Calculated properties

Within HISS, the (11-20) surface of CsGaBiH (space group P3m1) (9.1 Å film) is found to have an ionization potential (IP) of 4.17 eV.

Within PBEsol, a (110) film of ErZn (about 7 Å thick) is found to have a vacuum work function of 3.33 eV.

The (11-20) surface of Pd2NiAu (space group R-3m) (9.6 Å film) was studied in r2SCAN, where its magnetization M equals 0.37 Bohr magnetons per atom.

The (11-20) surface of CsIBr2 (space group R-3m) (9.6 Å film) was studied in PBEsol, where its γ_surf equals 0.08 J/m2.

Within PBEsol, In-site Zn in monoclinic InGaAlN₃ (space group #9) (1/6 substitution) is found to have a ΔE_sub of 1.51 eV.

The (010) surface plane of orthorhombic RuAl₂ (space group #70) (12.0 Å slab) was studied in r2SCAN+rVV10, where its vacuum work function equals 4.92 eV.

Ni-site Cl (site 2 of 2) in T′-La438 (1/6 substitution) was studied in HSE06, where its cell spin magnetic moment equals 3 μ_B and its largest atomic spin magnetic moment equals 1.575 μ_B.

Within r2SCAN, a neutral Nb-on-vanadium antisite (site 2 of 4) in monoclinic NbVCo₂Ge₂ (space group #6) (relative to the pure elements, supercell of 48 atoms) is found to have a ΔEf of -0.42 eV.

orthorhombic nickel monosilicide (NiSi) (space group #59) was studied in r2SCAN+SOC, where its density of electronic states g(E) within roughly 0.4 eV on either side of the Fermi level equals 0.260 states/eV per atom.

Within r2SCAN+SOC, the (110) surface of BaSr2Ca3 (space group P4/mmm) (9.7 Å film) is found to have a density of electronic states g(E) within roughly 0.2 eV on either side of the Fermi level of 1.487 states/eV per atom.

Within rVV10, a freestanding sheet of orthorhombic WMoSSe₃ (space group #26) (3-layer slab) (remark: doubtful) is found to have an ionization potential (IP) of 5.51 eV.

Within HSE06, Ge-site Ga in trigonal tantalum digermanide (TaGe₂) (space group #153) (1/18 substitution) is found to have a density of electronic states g(E) within roughly 0.4 eV on either side of the Fermi level of 0.263 states/eV per atom.

Al2SiS (space group I-42d) was studied in HSE06, where its length of lattice vector a equals 5.544 Å, its lattice parameter c equals 11.26 Å, its theoretical density equals 2.190 g/cm^3, its average nearest-neighbour interatomic distance equals 2.409 Å and its minimum interatomic distance equals 2.404 Å.

Zn-site Al in hexagonal BaPtZn (space group #194) (25% Al doping) was studied in r2SCAN, where its length of lattice vector a equals 4.412 Å, its lattice parameter c equals 18.77 Å, its average distance from the dopant site to its 3 nearest neighbors equals 2.548 Å and its relative variation of the volume per atom equals 1.161 %.

In-site Sn in orthorhombic Ag₂BiInS₄ (space group #31) (1/4 substitution) was studied in r2SCAN, where its ΔE_sub equals 1.35 eV.

Bi-site Sn in rhombohedral Mg₂YBiO₆ (space group #146) (1/4 substitution) was studied in r2SCAN, where its ΔE_sub equals -0.62 eV.